The point defect F_i in TiTaN2 in I41/amd (other low-energy F position, neighbour shell 2 Ti/1 Ta/4 N, with host N displaced from ideal sites, 0.78 Å from the nearest ideal N site) was studied in DFT (r2SCAN) (remark: the real crystal is probably full of vacancies, unlike this ideal one; rough, from a coarse k-mesh), where its relaxation volume ΔV_rel equals 15.4 Å³.

Within HSE06 ΔSCF, a Si atom (bonded to 1 H at 1.54 Å, 1 O at 1.70 Å and 2 Si at 2.31 to 2.35 Å; bonded to the added H; 0.7 Å into the Si from the interface) at interstitial H (charge -1; 0.9 Å into the Si from the interface) in a stack of Al2O3/Si(001) (remark: atoms' shifts narrowly missed their lab check; one small model of the interface; the frozen core made Si's shifts 12% too large in test molecules) is found to have an EB(Si 2p, with defect) − EB(Si 2p, same atom without defect) of -1.34 eV.

calcium interstitial in hydrogenated SiCN glass, 21 at.% hydrogen (defect charge 0, ensemble average over cells) was studied in HSE06 on r2SCAN geometries (remark: not checked against measurements; the glass is a bond-switching model; the guest binds to a flaw of the glass in some cells; may be too low, as a lower state was found), where its Em (10 Å, from lowest-energy site) equals 3.21 eV.

Within rev-vdW-DF2, Si2H6 adsorbed on Ru(0001) already carrying 11.8 F adatoms per square nanometre (slab area 1.02 × 10⁻¹⁴ cm² per cell) (remark: it may split as it lands) is found to have a shortest interfacial Si–Ru bond, adsorbate Si to surface Ru of 2.50 angstrom, a shortest interfacial H–Ru bond, adsorbate H to surface Ru of 1.70 angstrom, a r_max(Si–H), adsorbate-internal bonds of 1.73 angstrom and a silicon–silicon bond length in the adsorbate of 2.35 angstrom.

Within ωB97M-V/SMD//B3LYP-D4, the reaction of HBr with Zn(OH)(H2O)2–SeH (model compound for ZnSe) that cleaves the Zn–Se linkage in aqueous solution (route starting with metal binding of the new group, in 1 M pre-associated etchant with 3 extra explicit solvent waters) (remark: this method missed its lab check; the metal has fewer neighbors than in many solids, so may react far more easily than its film; the metal may hold too few waters; ωB97M-V's barriers on metals are below measured ones) is found to have a Gibbs energy of activation at 25 °C taken as the largest increase from the reactants or any preceding minimum of 48.3 kJ mol⁻¹ and a log10 of the Eyring rate constant per bond (s⁻¹) at 25 °C and 1 M preassociated etchant of 4.3.

the reaction WH2Cp2* + O* → WH2(Cp)* + cyclo[CH(O)CHCHCHCH]* on W(110) was studied in harmonic transition-state theory on RPBE//rev-vdW-DF2 (remark: an adsorbate's ring lies on the surface, and has nearly left its metal; the saddle is only one stage's, and another may be higher; a lower path, on which other bonds change too, may exist; DFT didn't follow the whole path), where its lg(kf/s⁻¹) at 200 °C, site-normalised, unit coverages equals -11.2, its lg(kf/s⁻¹) at 300 °C, site-normalised, unit coverages equals -7.1 and its lg(kf/s⁻¹) at 400 °C, site-normalised, unit coverages equals -4.2.

the surface reaction CH3CH(CH3)O_ads → CH3CH(CH2)O_ads + H_ads on C54-type TiSi2(131) terminated by both Si and Ti atoms (axis convention a < b < c) was studied in rev-vdW-DF2 (remark: this method missed its lab check), where its Ea from the adsorbed reactant equals 1.33 eV.

Within DD-RSH-CAM, the point defect As_Zn in zincblende ZnS in F-43m (remark: a charge may not be stable) is found to have a (+3/+2) charge transition level above the VBM of 0.68 eV, a (+3/+2) charge transition level below the CBM of 3.42 eV, a (+2/+1) charge transition level above the VBM of 0.87 eV, a (+2/+1) charge transition level below the CBM of 3.22 eV, a (-1/-2) charge transition level above the VBM of 3.92 eV and a (-1/-2) charge transition level below the CBM of 0.17 eV.

Within rev-vdW-DF2, O* on Al/Co-terminated CoAl(110) bearing 13.2 O* per nm² (slab area 0.91 × 10⁻¹⁴ cm² per cell) (remark: the surface itself rearranges; the layer rearranges into a higher form than its reference, and a lower one may exist; an adsorbed state may be short-lived; may include a further rebuilding of the surface) is found to have a q_ads (Bader) of -1.47 e, a Δφ on adsorption of 0.46 eV and a harmonic ν_max of the adsorbate of 656 cm-1.

An O atom (bonded to 1 In and 2 Ga at 1.81 to 2.10 Å) in amorphous multicomponent oxide with In, Ga and Zn cations in a mole ratio of 3:2:1 (quenched structure 3, no defects) was studied in LAK on r2SCAN geometries (remark: such values missed their lab check; a learned potential made the glass), where its C_Q(¹⁷O) equals 5.20 MHz.

The Mg_Hf–Ti_Hf pair in monoclinic HfO2 in P21/c (net magnetization 1 μB (q = -1), 0 μB (q = -2)) was studied in hybrid DFT (HSE06) (remark: one charge is never the lowest (negative U); from an extrapolated curve; such values missed their lab check), where its structural relaxation energy of the q = -1 state from the atomic positions of the q = -2 state equals 1.10 eV and its Huang–Rhys factor in charge state -1, starting from the geometry of charge state -2 equals 32.

the oxidative addition reaction [Ru(tmm)(CO)2] + GeH4 → [RuH(GeH3)(tmm)(CO)2] in the gas phase (tmm: trimethylenemethane) was studied in ωB97X-D3(BJ) (remark: a species has a lower, rearranged form; the bond is only partly broken in the product), where its product Ge-H distance for the bond that was broken equals 1.80 angstrom, its MBO of the broken Ge–H bond in the product equals 0.39, its newly formed Ru–Ge bond distance in the product equals 2.54 angstrom, its Mayer bond order of the product's new ruthenium–germanium bond equals 0.58, its newly formed Ru–H bond distance in the product equals 1.65 angstrom and its Mayer bond order of the product's new ruthenium–hydrogen bond equals 0.52.

an extra Li atom in amorphous Ru46W28N26 (relaxed from the largest voids, mean over sites) was studied in DFT (r2SCAN) (remark: not checked against measurements; a learned potential made the glass; the glass settled further at some sites), where its E_sol (ref. bulk Li) equals -0.90 eV.

An O atom (in C2H6AlO; bonded to C and Al; accepting an H bond from O) of the adsorbed product of the step O-AlMe2* + N2O → O-AlMe(OMe)* + N2 (earlier: AlMe3 monomer binds at O-H and loses Me as CH4) on α-cristobalite SiO2(101) with 4.9 Q³ silanols/nm² (surface coverage 0.61 nm⁻²) was studied in r2SCAN on r2SCAN+rVV10 geometries (remark: the product may have lower forms), where its ground-state Bader charge of O equals -1.37 e, its Bader charge of O with the core hole (hole charge included) equals -0.76 e and its Bader electrons gained by the adsorbate upon core-hole creation (overestimates the charge transfer) equals 0.12.

Within ωB97X-D3(BJ), the pre-reactive complex for gas-phase ligand exchange between Ti(CH3)Cl3 and SiH3N(CH3)2 to give Ti(N(CH3)2)(CH3)Cl2 and SiH3Cl (spin multiplicity 1) is found to have a r(Si–Cl) for the bond made in the reaction of 3.30 angstrom and a MBO(Si–Cl) for the bond formed during the reaction of 0.03.

B on Si's site next to N on O's site in HfSiO4 in I41/amd (charge +3, spin 1/2, about C1 symmetry, nucleus: Hf with 8 O at 2.06 to 2.59 Å, 3.37 Å from the atom with the most spin) was studied in hybrid DFT (HSE06) (remark: the isotropic part lacks core polarization), where its ¹⁷⁷Hf principal hyperfine coupling constant (smallest in magnitude) equals 10.0 MHz, its ¹⁷⁷Hf HFC principal value Aii (second largest in magnitude) equals 10.1 MHz and its largest-magnitude principal value of the ¹⁷⁷Hf hyperfine tensor equals 15.1 MHz.